Simulation summary

Compound & Space group & Case & Functional & EA [eV] \\
\hline
trigonal ordered AlAs0.5Sb0.5 (11-20) surface & P3m1 & 4.2 Å film & DFT (PBEsol) & 3.83 \\